Calculated properties

Task: estimate the r2SCAN meta-GGA result for the aluminum-phosphorus pair (Al<sub>Si</sub>–P<sub>Si</sub>) in zircon-type HfSiO<sub>4</sub> (charge 0, Cs symmetry, local vibrational mode: the only one) (remark: its lab check passed, but had no case like this; may lie within the host's longitudinal optical band).
Answer: harmonic wavenumber 1139 cm⁻¹

Q: What does DFT (PBEsol) give for the band of the Si-O stretch of O bonded to Hf and Si (mixed with the Hf-O stretch of O bonded to Hf and Si; one mode per cell) at the reacting site before the step Hf-O-H* + HfCl4 → Hf-O-HfCl3* + HCl (earlier: HfCl4 binds at O-H and loses Cl as HCl, then H2O replaces the grafted group's Cl with OH, releasing HCl (three times)) on α-cristobalite SiO<sub>2</sub>(101) surface with 4.9 single silanol groups per nm² (simulation cell of 1.6 nm²) (remark: such values missed their lab check in r2SCAN+rVV10)?
A: The harmonic wavenumber is 1037 cm⁻¹.

Q: What does rev-vdW-DF2 give for the band of the rock of CH3 bonded to Si (mixed with the wag of SiH2 bonded to C and Si; 2 modes per cell) at the reacting site after the step SiH3CH3(g) → SiH2CH3* + H* (at the two atoms of one dimer (bare Si and bare Si)) on clean Si(001)-2×1 (2.4 nm² cell) (remark: the product may have lower forms)?
A: The intensity-weighted harmonic frequency ΣI_iω_i/ΣI_i is 839 cm⁻¹.

Task: estimate the DFT (PBEsol) result for the indium-hydrogen pair (In<sub>Ge</sub>–H<sub>i</sub>) in Ge (at the measured lattice, charge 0, Cs symmetry, local vibrational mode: the 2nd highest of 3) (remark: the cell may be too small).
Answer: harmonic vibrational frequency (64-site supercell, single k-point) 785 cm⁻¹

Task: estimate the ωB97X-D3(BJ) result for gaseous VS2⁻ (triplet, anion of: vanadium disulfide).
Answer: ω<sub>harm</sub> (mode 1 of 3, numbered by increasing wavenumber) 102 cm⁻¹, ω<sub>harm</sub> (mode 2 of 3, numbered by increasing wavenumber) 477 cm⁻¹ and ω<sub>harm</sub> (mode 3 of 3, numbered by increasing wavenumber) 584 cm⁻¹

Task: estimate the r2SCAN+rVV10 result for the band of the Si-F stretch of F bonded to Si (the lower in wavenumber of 2 such; 4 modes per cell) on amorphous Si3N4 with 4.3 F and 4.3 NH per nm² (simulation cell of 1.2 nm²) (remark: such values missed their lab check in r2SCAN+rVV10; one small patch, and a learned potential made the glass; less sure, as it couples to atoms that were held).
Answer: intensity-weighted harmonic frequency ΣI_iω_i/ΣI_i 874 cm⁻¹ and harmonic wavenumber ν̃ of the deuterated analogue (D instead of H) 881 cm⁻¹

Task: estimate the ωB97X-D3(BJ) result for gaseous HfHCl⁺ (doublet, cation of: chlorohydridohafnium).
Answer: ω<sub>harm</sub> (mode 1 of 3, numbered by increasing wavenumber) 433 cm⁻¹, ω<sub>harm</sub> (mode 2 of 3, numbered by increasing wavenumber) 489 cm⁻¹ and ω<sub>harm</sub> (mode 3 of 3, numbered by increasing wavenumber) 1898 cm⁻¹

Q: What does DFT (PBEsol) give for the band of the O-H stretch of OH bonded to two Al (the higher in wavenumber of 2 such; 2 modes per cell) at the reacting site before the step O-H* + Hf(OMe)4 → O-Hf(OMe)3* + MeOH on hydroxylated α-Al2O3(0001), with 15.3 bridging OH per nm² (1.4 nm² cell) (remark: such values missed their lab check in r2SCAN+rVV10)?
A: The intensity-weighted harmonic frequency ΣI_iω_i/ΣI_i is 3757 cm⁻¹.

Q: What does PBEsol at r2SCAN's lattice give for the carbon-carbon pair (C<sub>Si</sub>–C<sub>i</sub>) in 4H-SiC (space group P6<sub>3</sub>mc, hexagonal) (4H polytype, charge -1, Cs symmetry, local vibrational mode: the highest of 2, shared by the defect's C and C)?
A: The harmonic wavenumber is 1324 cm⁻¹.

Q: What does r2SCAN+rVV10 give for a gain peak (mostly the C-F stretch of CF bonded to C and two F) in the infrared difference spectrum (after less before, reacting groups only, field normal to the surface, 20 cm-1 line width) of the step OH* + CF3COOH → O2CCF3* + H2O on hydroxylated monoclinic HfO<sub>2</sub>(-111) with terminal and bridging OH densities of 2.3 and 2.3 nm⁻² respectively (simulation cell of 1.3 nm²) (remark: such values missed their lab check in r2SCAN+rVV10; the product may have lower forms)?
A: The harmonic wavenumber is 1202 cm⁻¹.

Task: estimate the HSE06 at r2SCAN's lattice result for the boron-hydrogen pair (B<sub>C</sub>–H<sub>i</sub>) in C (space group Fd-3m, cubic) (charge 0, C1 but nearly Cs symmetry, local vibrational mode: the 3rd highest of 3).
Answer: harmonic wavenumber 1410 cm⁻¹

Task: estimate the PBEsol at r2SCAN's lattice result for P on In's site next to Si on In's site in zinc-blende InP (space group F-43m) (charge +1, Cs symmetry, local vibrational mode: the highest of 10 found about its light atoms, mainly a stretch of P-Si) (remark: the defect has a further local mode, which wasn't calculated; further local modes may be missing).
Answer: harmonic vibrational frequency (64-site supercell, single k-point) 444 cm⁻¹